Computed values

Q: What does r²SCAN give for tetragonal (P42/nmc) HfO₂ doped with 12.5 at.% Ce (cation basis) (+2% biaxial strain relative to the polar phase's (001) plane, lowest-energy orientation for this phase, one Hf₂₈Ce₄O₆₄ SQS cell) (remark: the same calculation in r2SCAN+rVV10 missed its lab check; the tetragonal cell is distorted, and is tetragonal only on average)?
A: The ΔE relative to the polar Pca2_1 film is -9.6 meV per formula unit.

Q: What does r²SCAN+rVV10 on rev-vdW-DF2 geometries give for an ordered monolayer of the thiol C11H25NS (R-SH → RS* + ½ H2, R = 11-aminoundecyl) on bare Ta(110) (remark: this kind of calculation missed its lab check)?
A: The most favourable monolayer density in terms of energy per molecule (of 3.72, 4.35 and 5.21) is 3.72 molecules/nm².

Q: What does rev-vdW-DF2 with HSE06 band edges give for K on Zn's site in MgZn7Se8 in F-43m (an ordered alloy, on the 4b site with 4 Se neighbours at a mean 2.47 Å, with the pure elements as reservoirs) (remark: not converged with the cell's size; not checked against measurements)?
A: The E_form (E_F at midgap) is 1.29 eV and the q minimizing the formation energy E_f(q) at E_F = E_g/2 above the VBM is -1 e.

Task: estimate the HSE06 on r²SCAN geometries result for an In atom (bonded to 5 O; 2.96 Å from the defect) at interstitial H (charge +1; as a hydroxyl; nearest metals In at 2.5 Å, In at 2.6 Å, In at 2.6 Å, In at 3.0 Å and In at 3.4 Å) in a-In₂O₃ (remark: such values missed their lab check, which had only other elements; a learned potential made the glass).
Answer: QCC C_Q for In-115 -188 MHz

Task: estimate the HSE result for a Ta_{Zr}-N_{O} pair in m-ZrO₂ (charge +1, spin 1/2, on the O site with 3 Zr at a mean 2.09 Å, about C1 symmetry, nucleus: Zr with 6 O at 2.03 to 2.26 Å and 1 N at 2.25 Å, 2.25 Å from the atom with the most spin) (remark: hardly checked against measurements for such a metal; this charge is never the stable one; the isotropic part is numerically unsure by about 3 MHz; the isotropic part lacks core polarization).
Answer: ⁹¹Zr hyperfine interaction tensor eigenvalue closest to zero 7.58 MHz, intermediate-magnitude principal value of the ⁹¹Zr hyperfine tensor 8.30 MHz and zirconium-91 principal hyperfine coupling (largest in magnitude) 9.53 MHz

Task: estimate the ωB97M-V/C-PCM//B3LYP-D4 result for the aqueous oxidation of the Si-Si bond of SiH(OH)-SiH2 in the ring SiH(OH)(SiH2)5 (a cluster model of amorphous silicon) by H2O2 (1 M etchant, +3 explicit H2O, multi-step oxidation) (remark: this method missed its lab check).
Answer: Δ‡G at 25 °C (greatest increase from the reactants or any preceding local minimum) 96.0 kJ/mol and log₁₀(k_TST/s⁻¹) per bond (25 °C, [etchant] = 1 M) -4.0

Task: estimate the LAK on r²SCAN geometries result for a Zn atom (bonded to 4 O; to 5 O without the defect; 2.45 Å from the defect) at an O vacancy with one H 2.5 Å away (charge -1; as H on metal; the missing O was bonded to 2 Ga and 2 Zn; the metals nearest to the vacant site are Zn at 1.6 Å, Ga at 2.1 Å, Ga at 2.2 Å, Zn at 2.4 Å and Ga at 3.6 Å) in amorphous Ga-Zn-O with Ga:Zn = 2:1 (remark: such values missed their lab check; a learned potential made the glass; metals trap two of the electrons).
Answer: ⁶⁷Zn NMR quadrupolar coupling parameter C_Q -24.5 MHz

Task: estimate the B3LYP-D4/C-PCM result for the breaking of the In-O bond in a cluster model of In₂O₃, In(OH)₂(H₂O)-OIn(OH)₂(H₂O), on reaction with HF in the aqueous phase (microsolvated by 3 extra waters, 1 mol/L etchant, metal binds the entering ligand first) (remark: this method missed its lab check; the metal has fewer neighbors than in many solids, so may react far more easily than its film; the metal may hold too few waters; ωB97M-V's barriers on metals are below measured ones; forms with a further bridge, which can be much lower, were left out).
Answer: ΔG at 25 °C from the lower to the upper of the two points defining the ωB97M-V barrier 32.9 kJ/mol

Task: estimate the r²SCAN+rVV10 result for a single Na adatom on a WSe₂ monolayer (remark: this method missed its lab check on barriers).
Answer: E_a for hopping along the fast-diffusion direction 0.070 eV

Task: estimate the HSE result for the Kᵢ defect in Ga₇AlAs₈ in F4̄3m (alloy with an ordered atomic arrangement).
Answer: shortest K–Ga bond length, q = +1 2.72 angstrom

Task: estimate the HSE result for a Si vacancy decorated with 4 H atoms near the interface of Si₃N₄ on Si(001) (3.8 Å from interface 1 on the Si side) (remark: one site in one model).
Answer: net spin polarization N↑ − N↓ in charge state +2 0.00 μB

Q: What does r²SCAN+rVV10 give for the band of the antisymmetric Si-N stretch of NH bonded to two Si (mixed with the bend of CH bonded to two C and Ru; one mode per cell) at the reacting site after the step Ru(chd)(CO)3 → Ru(chd)(CO)2* + CO (chd = 1,3-cyclohexadiene) on β-Si3N4(0001) with 6.0 NH2 and 6.0 NH per nm² (1.5 nm² cell) (remark: the product may have lower forms)?
A: The mean bond length ⟨r⟩ of the stretching bonds is 1.710 angstrom, the Cartesian spring constant between the bonded atoms along the internuclear axis is 20.4 eV/Å² and the portion of the band attributable to the stated motion is 37 %.